| compound | space group | system | theory | remark | result |
|---|---|---|---|---|---|
| Hf2Ge | I4/mcm | germanium-site arsenic (As_Ge), 1 in 8 | r2SCAN | - | density of states within about 0.4 eV of the Fermi energy 0.373 states/eV per atom |
| Te4O9 | R-3 | tellurium-site iridium (Ir_Te) (6-fold site), 1 in 16 | LDA | doubtful: it includes the strain energy of another functional's geometry | energy of substitution 2.37 eV |